| Formula | Space group | Method | Result |
|---|---|---|---|
| AgHgGaTe3 | No. 20 | HSE06 with spin-orbit coupling | HSE06 Rashba coefficient αR at the CBM 0.22 eV Å; VBM Rashba splitting coefficient calculated with HSE06 0.17 eV Å; overall single-axis fraction of the CBM spin texture (HSE06) 72 %; HSE06+SOC band gap indirectness (E_dir − Eg) 0.00 eV; overall weight of one spin axis in the VB-edge spin texture with the HSE06 hybrid functional 53 %; valley splitting at the valence band maximum (HSE06) 0.000 meV |
| TlIn3AsP3 | No. 25 | HSE06 with spin-orbit coupling | HSE06 Rashba coefficient αR at the CBM 0.20 eV Å; VBM Rashba splitting coefficient calculated with HSE06 0.06 eV Å; overall single-axis fraction of the CBM spin texture (HSE06) 51 %; HSE06+SOC band gap indirectness (E_dir − Eg) 0.00 eV; overall weight of one spin axis in the VB-edge spin texture with the HSE06 hybrid functional 76 %; valley splitting at the valence band maximum (HSE06) 0.000 meV |
| CdIBr | No. 31 | HSE06 with spin-orbit coupling | HSE06 Rashba coefficient αR at the CBM 0.38 eV Å; uniaxial spin fraction at the CB edge (HSE06) 55 %; overall single-axis fraction of the CBM spin texture (HSE06) 55 %; valley splitting at the valence band maximum (HSE06) 0.000 meV; HSE06+SOC band gap indirectness (E_dir − Eg) 0.03 eV |
| PbTeI6 | No. 149 | HSE06 with spin-orbit coupling | HSE06 Rashba coefficient αR at the CBM 0.13 eV Å; VBM Rashba splitting coefficient calculated with HSE06 0.37 eV Å; overall single-axis fraction of the CBM spin texture (HSE06) 53 %; HSE06+SOC band gap indirectness (E_dir − Eg) 0.01 eV; overall weight of one spin axis in the VB-edge spin texture with the HSE06 hybrid functional 41 %; valley splitting at the valence band maximum (HSE06) 0.000 meV |
| Cs2SnGeI6 | Amm2 | HSE06 with spin-orbit coupling | HSE06 Rashba coefficient αR at the CBM 2.01 eV Å; uniaxial spin fraction at the CB edge (HSE06) 100 %; overall single-axis fraction of the CBM spin texture (HSE06) 80 %; valley splitting at the valence band maximum (HSE06) 0.000 meV; HSE06+SOC band gap indirectness (E_dir − Eg) 0.01 eV |
| Cs2Te2O5 | No. 44 | HSE06 with spin-orbit coupling | HSE06 Rashba coefficient αR at the CBM 0.49 eV Å; uniaxial spin fraction at the CB edge (HSE06) 100 %; overall single-axis fraction of the CBM spin texture (HSE06) 100 %; valley splitting at the valence band maximum (HSE06) 0.000 meV; HSE06+SOC band gap indirectness (E_dir − Eg) 0.00 eV |
| AgHg2GaTe4 | No. 31 | HSE06 with spin-orbit coupling | HSE06 Rashba coefficient αR at the CBM 0.35 eV Å; uniaxial spin fraction at the CB edge (HSE06) 53 %; overall single-axis fraction of the CBM spin texture (HSE06) 53 %; valley splitting at the valence band maximum (HSE06) 0.000 meV; HSE06+SOC band gap indirectness (E_dir − Eg) 0.00 eV |
| TlCdAsTe3 | No. 7 | HSE06 with spin-orbit coupling | HSE06 Rashba coefficient αR at the CBM 1.10 eV Å; uniaxial spin fraction at the CB edge (HSE06) 95 %; overall single-axis fraction of the CBM spin texture (HSE06) 95 %; valley splitting at the valence band maximum (HSE06) 0.000 meV; HSE06+SOC band gap indirectness (E_dir − Eg) 0.12 eV |